DFT results

| compound | space group | case | method | result | experimental value |
|---|---|---|---|---|---|
| Zn2Cl3Br | Pmm2 | - | HSE06+D3(BJ) | theoretical minimum direct band gap 4.561 eV; m$_h$* (harmonic average over directions) 1.332 m_0; Hill-averaged shear modulus G$_H$ 10.32 GPa; Young's modulus E in the Hill approximation 26.40 GPa; polycrystalline Poisson's ratio ν (Hill average) 0.279 | - |
| Ag2HgGeSe4 | I-42m | on the lattice of K2HgGeSe4 | HSE06 | theoretical minimum direct band gap 0.966 eV | - |
| NiAs-type MgSe | P63/mmc | -1.5% biaxial strain in the (0001) plane | HSE06 | theoretical minimum direct band gap 3.531 eV; strain energy 4.547 meV atom⁻¹; average in-plane stress (tensile positive) -2.466 GPa | unstrained MgSe (zinc blende, F-43m): band gap = 4.05 eV (300 K) |
| tetragonal Li2 S4 Si1 Zn1 | I$\bar{4}$, No. 82 | - | r²SCAN+D3(BJ)-ATM | theoretical minimum direct band gap 3.914 eV | - |